Calculated properties

crystal	symmetry	case	theory	remark	formation energy [eV/atom]
hexagonal TiAs	P6_3/mmc, No. 194	-	MACE-MPA-0 (machine-learned potential)	-	-0.87
TiHfSe3Te	-	two-dimensional (2D) nanosheet	r2SCAN	doubtful: it includes the strain energy of another functional's geometry	-1.25